AuLuO2 (R-3m), bands: hse06, direction: slowest, kelvin: 300, field: 300, length: 50 by ensemble Monte Carlo (on r2SCAN's valleys corrected by HSE06) → electron peak velocity v_peak (slowest direction) 0.91 10⁷ cm/s, field to reach 90% of peak electron velocity (slowest direction) 300 kV/cm, drop in electron drift velocity from the peak-velocity field to twice that field, along the slowest direction 12 %, vd (electrons, E = 300 kV/cm, slowest direction) 0.82 10⁷ cm/s, electron mean energy (F = 300 kV/cm, slowest direction) 0.091 eV, mean electron drift velocity over the first 50 nm traveled with 300 kV/cm applied along the slowest transport direction 0.809 10⁷ cm/s